First-principles data

compound & symmetry & case & method & remark & result \\
\hline
Cu & Fm$\bar{3}$m & random distribution of interstitial nitrogen, 5.8 defects per 100 lattice sites & PBEsol & - & root-mean-square displacement of atoms from their ideal lattice positions 0.08 Å; largest principal strain against the perfect crystal at equal volume (in any cell, uncertain by up to 2 points) 0.5 %; average number of copper atoms coordinating an interstitial 6 \\
bare ($\bar{1}$11) surface of monoclinic HfO$_2$ & - & C atom (bonded to H and 2 O, and to O of the surface) of intact adsorbed HCOOH, adsorbed at a surface density of 0.76 × 10¹⁴ per cm² & PBEsol ΔSCF on r2SCAN+rVV10 geometries & its lab check passed, but had no case like this; at best metastable, as a reacted form is lower & C 1s BE (vs. E$_{vac}$ of the adsorbate-free surface, one-point calibration to experiment) 294.22 eV \\
gas-phase reaction Hf(NMe2)(OiPr)3 → Hf(OiPr)3 + NMe2 & - & - & a collision-limit estimate on r2SCAN-D4//PBE0-D3(BJ) & not checked against measurements & upper-limit estimate of log10(k$_∞$ / s⁻¹) at T = 200 °C -18.3; upper-limit estimate of log10(k$_∞$ / s⁻¹) at T = 300 °C -11.5; upper-limit estimate of log10(k$_∞$ / s⁻¹) at T = 400 °C -6.8 \\
the product complex of the gas-phase protolysis Al(CH3CH(CH3)O)(CH3)2 + HCOOH → Al(HCOO)(CH3)2 + CH3CH(CH3)OH & - & singlet & PBE0-D3(BJ)//ωB97X-D3(BJ) & not checked against measurements & enthalpy relative to the separated reactants at 298 K -157.2 kJ mol⁻¹ \\
cubic SrTiO$_3$ & Pm$\bar{3}$m & chlorine at an interstitial site & r2SCAN with HSE06 band edges & a lower state may be missing; the guest may have taken a host atom's site & highest stable charge state 1 e; lowest charge state that is stable -1 e \\
AuAl & P2$_1$/m & off-stoichiometric, +0.2 at.% Al, cell angle beta = 92 deg & r2SCAN + transition-state theory with r2SCAN vibrations & this method missed its lab check on diffusion in compounds; a lower path may exist & Arrhenius activation energy at 300 °C of the net-transport (not tracer) diffusivity of whole formula units (across (100)) 1.98 eV; log10 of the net-transport (not tracer) diffusivity of whole formula units in cm²/s at 100 °C (across (100)) -25.5; log10 of the net-transport (not tracer) diffusivity of whole formula units in cm²/s at 300 °C (across (100)) -17.3; log10 of the net-transport (not tracer) diffusivity of whole formula units in cm²/s at 400 °C (across (100)) -14.8; D$_0$ (net transport of whole f.u., ⊥ (100)) 1 cm²/s; activation volume of the net-transport (not tracer) diffusivity of whole formula units (across (100)) 0.80 atomic volumes \\
In-Ga-Zn oxide (amorphous, 1:1:4 metal atomic ratio) & - & O atom (of those within 4 Å) whose 1s level changes most at interstitial H (charge -1) & r2SCAN ΔSCF & not checked against measurements; a learned potential made the glass; some sites include a lasting rearrangement of the glass; most sites probably have a lower form & 1σ spread of the O 1s core-level binding-energy shift over 16 sites 0.55 eV \\
O$_3$* → O$_2$* + O* on Rh(111) precovered with 6.0 Cl/nm² & - & slab cell with a surface area of 1.01 nm² & harmonic transition-state theory on optB88-vdW//rev-vdW-DF2 & the same calculation in rev-vdW-DF2 missed its lab check on clean surfaces' barriers; an adsorbed state may be short-lived; it may split as it lands; the saddle has no imaginary mode on a rigid slab; the saddle is mainly another motion than the bond's breaking & log10 of the rate constant of the forward reaction in s⁻¹ at 200 °C 11.5; log10 of the rate constant of the forward reaction in s⁻¹ at 300 °C 11.7; log10 of the rate constant of the forward reaction in s⁻¹ at 400 °C 11.8 \\
amorphous-phase InGaZnO$_4$ & - & O atom (bonded to 1 In and 2 Ga; 2.83 Å from the defect) at an O vacancy holding two H (charge 0; as two H on metals; the missing O was bonded to 2 In and 1 Ga; nearest metals In at 2.0 Å, Ga at 2.0 Å, In at 2.9 Å, Ga at 3.6 Å and Ga at 3.9 Å) & r2SCAN & such values missed their lab check; a learned potential made the glass; includes a lasting rearrangement of the glass & ¹⁷O quadrupolar coupling constant C_Q 6.39 MHz; quadrupole asymmetry parameter η 0.18 \\
rock-salt MgO & - & hafnium-on-magnesium substitution, most stable geometry for each charge state & r2SCAN & not checked against measurements & charge-state +1 relaxation volume, Fermi level pinned to the valence band edge 8.6 Å³; relaxation volume ΔV$_{rel}$ of the +1 charge state, Fermi energy at the conduction band edge 18.5 Å³ \\
electron-induced heterolytic cleavage ZnFI → ZnI⁺ + F⁻ in the gas phase & - & - & PBE0-D3(BJ)//ωB97X-D3(BJ) & not checked against measurements & reaction threshold energy from thermochemistry at 0 K 10.05 eV \\
single Pd atom on freestanding pristine monolayer 1T-ZrS$_2$ & - & adatom at its binding site & r2SCAN+rVV10 & this method missed its lab check & magnitude of z relative to the sheet midplane 2.03 Å \\